* NaTlSeTe in I212121, on the lattice of NaInSeTe: r2SCAN lowest optical phonon frequency at Γ (imaginary shown as negative) 27.16 1/cm
* MgRh₅ in R32, #155, -1.2% biaxial strain in the (0001) plane: r2SCAN lowest optical phonon frequency at Γ (imaginary shown as negative) 108.5 1/cm